Simulation summary

* Ca3GeN (Pm-3m): r2SCAN+rVV10 calculated density 3.15 g/cm^3, cohesive energy 4.00 eV per atom, density of states at the Fermi level 0.59 per eV per atom
* PCl3·H2O (P2_1): r2SCAN+D4 calculated density 1.80 g/cm^3, decomposition energy (negative if stable) 76 meV atom⁻¹
* Sr2FeCuP2F2 (Pccm): DFT-r2SCAN calculated density 4.76 g/cm^3, decomposition energy (negative if stable) -23 meV atom⁻¹, cohesive energy 4.67 eV per atom
* B2 Ba1 F2 O3 (P2_1): DFT-r2SCAN calculated density 4.65 g/cm^3, decomposition energy (negative if stable) -19 meV atom⁻¹, cohesive energy 6.29 eV per atom
* La2Ni15Rh2 (R-3m): DFT-r2SCAN calculated density 9.08 g/cm^3, decomposition energy (negative if stable) 46 meV atom⁻¹, cohesive energy 4.80 eV per atom, density of states at the Fermi level 0.96 per eV per atom
* Ra3MoO6 (P-1): DFT-r2SCAN calculated density 8.18 g/cm^3, cohesive energy 5.38 eV per atom
* Sc2 Si1 Ti1 (I-4): DFT-r2SCAN calculated density 3.48 g/cm^3, decomposition energy (negative if stable) 99 meV atom⁻¹, cohesive energy 4.81 eV per atom, density of states at the Fermi level 0.37 per eV per atom
* B2 Ba1 O6 Si1 (R-3): DFT-r2SCAN calculated density 4.26 g/cm^3, decomposition energy (negative if stable) 102 meV atom⁻¹, cohesive energy 6.49 eV per atom